Calculated properties

Within DFT-HSE06, an O vacancy with added S near the interface of amorphous SiO2 on amorphous InGaZnO4 (model 2) (0.5 Å into the amorphous InGaZnO4 from interface 2) (remark: one site in one model) is found to have a net spin moment (charge state 0) of 0.00 μB, a length of the S atom's shortest bond, to Si (charge state 0) of 2.083 Å and an intrinsic atomic orbital (IAO) charge of the S atom (charge state 0) of -0.39 e.